{"formula": "orthorhombic intermetallic TmPdSn", "sg": "Pnma", "xc": "r2SCAN, for the best-conducting or the mean polarisation", "remark": "above a zero of ε1 at 1.31 eV that is too damped to count", "first plasmon energy E_p (best-conducting or mean polarisation) [eV]": 13.99}
{"formula": "Ca9Pd", "sg": "R-3", "xc": "r2SCAN, for the best-conducting or the mean polarisation", "first plasmon energy E_p (best-conducting or mean polarisation) [eV]": 4.17}
{"formula": "orthorhombic hafnium zirconium nitride (Hf4ZrN6)", "sg": "Cmcm", "xc": "r2SCAN, for the best-conducting or the mean polarisation", "remark": "above a zero of ε1 at 2.03 eV that is too damped to count", "first plasmon energy E_p (best-conducting or mean polarisation) [eV]": 15.16}
{"formula": "AgCuZnAlSe4", "sg": "I-4", "xc": "r2SCAN+rVV10, for the best-conducting or the mean polarisation", "remark": "above a zero of ε1 at 1.30 eV that is too damped to count", "first plasmon energy E_p (best-conducting or mean polarisation) [eV]": 15.83}
{"formula": "orthorhombic SiAs2Se4", "sg": "Pccm", "xc": "r2SCAN, for the best-conducting or the mean polarisation", "first plasmon energy E_p (best-conducting or mean polarisation) [eV]": 3.41}
{"formula": "tetragonal lithium strontium oxide (LiSrO)", "sg": "P4/nmm", "case": "wavelength: 633, thickness: 10", "xc": "PBEsol, for the best-conducting or the mean polarisation", "first plasmon energy E_p (best-conducting or mean polarisation) [eV]": 1.92}
{"formula": "CuZnS2", "sg": "P3m1", "xc": "r2SCAN, for the best-conducting or the mean polarisation", "first plasmon energy E_p (best-conducting or mean polarisation) [eV]": 1.95}
{"formula": "hexagonal Sr3C6F5", "sg": "P-6m2", "xc": "r2SCAN, for the best-conducting or the mean polarisation", "first plasmon energy E_p (best-conducting or mean polarisation) [eV]": 2.37}
{"formula": "half-Heusler MgAuSn", "xc": "r2SCAN, for the best-conducting or the mean polarisation", "first plasmon energy E_p (best-conducting or mean polarisation) [eV]": 2.13}
{"formula": "1T-silicon ditelluride", "xc": "r2SCAN, for the best-conducting or the mean polarisation", "remark": "above a zero of ε1 at 1.17 eV that is too damped to count", "first plasmon energy E_p (best-conducting or mean polarisation) [eV]": 17.66}
{"formula": "tetragonal YMg2Zr5CN7", "sg": "I4mm", "xc": "r2SCAN, for the best-conducting or the mean polarisation", "first plasmon energy E_p (best-conducting or mean polarisation) [eV]": 1.76}
{"formula": "Bi7Te", "sg": "R-3m", "xc": "r2SCAN+rVV10, for the best-conducting or the mean polarisation", "remark": "above a zero of ε1 at 0.56 eV that is too damped to count", "first plasmon energy E_p (best-conducting or mean polarisation) [eV]": 13.88}
{"formula": "hexagonal calcium tantalum nitride (Ca6Ta7N14)", "sg": "P6_3/m", "xc": "r2SCAN, for the best-conducting or the mean polarisation", "remark": "above a zero of ε1 at 1.07 eV that is too damped to count", "first plasmon energy E_p (best-conducting or mean polarisation) [eV]": 14.75}
{"formula": "tetragonal scandium aluminum zirconium nitride (ScAlZr12N16)", "sg": "P4/mmm", "xc": "r2SCAN, for the best-conducting or the mean polarisation", "first plasmon energy E_p (best-conducting or mean polarisation) [eV]": 1.85}
{"formula": "tetragonal intermetallic BaMgSnBi", "sg": "I4/mmm", "xc": "r2SCAN+rVV10, for the best-conducting or the mean polarisation", "remark": "above a zero of ε1 at 1.66 eV that is too damped to count", "first plasmon energy E_p (best-conducting or mean polarisation) [eV]": 10.98}
{"formula": "LiIn2", "sg": "Immm", "xc": "r2SCAN, for the best-conducting or the mean polarisation", "first plasmon energy E_p (best-conducting or mean polarisation) [eV]": 11.20}
{"formula": "Ti2TaN3", "sg": "P63/mmc", "xc": "r2SCAN, for the best-conducting or the mean polarisation", "remark": "above a zero of ε1 at 0.41 eV that is too damped to count", "first plasmon energy E_p (best-conducting or mean polarisation) [eV]": 15.95}
{"formula": "tetragonal barium ruthenium silicide (Ba4RuSi)", "sg": "P4/nmm", "case": "wavelength: 633, thickness: 10", "xc": "r2SCAN, for the best-conducting or the mean polarisation", "remark": "above a zero of ε1 at 0.18 eV that is too damped to count", "first plasmon energy E_p (best-conducting or mean polarisation) [eV]": 6.03}
{"formula": "Nd7ThB48", "sg": "P4/mmm", "xc": "r2SCAN, for the best-conducting or the mean polarisation", "first plasmon energy E_p (best-conducting or mean polarisation) [eV]": 1.95}
{"formula": "tetragonal sodium calcium silicide (Na3CaSi8)", "sg": "P-4m2", "xc": "r2SCAN, for the best-conducting or the mean polarisation", "remark": "above a zero of ε1 at 2.16 eV that is too damped to count", "first plasmon energy E_p (best-conducting or mean polarisation) [eV]": 15.20}
{"formula": "6R-TaS2", "sg": "R3m", "xc": "r2SCAN+rVV10, for the best-conducting or the mean polarisation", "remark": "above a zero of ε1 at 1.35 eV that is too damped to count", "first plasmon energy E_p (best-conducting or mean polarisation) [eV]": 21.74}
{"formula": "orthorhombic magnesium zirconium nitride (Mg3Zr4N7)", "sg": "Cmmm", "case": "wavelength: 1064, thickness: 10", "xc": "PBEsol, for the best-conducting or the mean polarisation", "first plasmon energy E_p (best-conducting or mean polarisation) [eV]": 1.30}
{"formula": "monoclinic trititanium pentaoxide (Ti3O5)", "sg": "C2/m", "case": "wavelength: 555, thickness: 200", "xc": "r2SCAN, for the best-conducting or the mean polarisation", "remark": "above a zero of ε1 at 1.35 eV that is too damped to count", "first plasmon energy E_p (best-conducting or mean polarisation) [eV]": 11.79}
{"formula": "Zr2CCl2", "sg": "P-3m1", "xc": "r2SCAN, for the best-conducting or the mean polarisation", "remark": "above a zero of ε1 at 2.42 eV that is too damped to count", "first plasmon energy E_p (best-conducting or mean polarisation) [eV]": 9.94}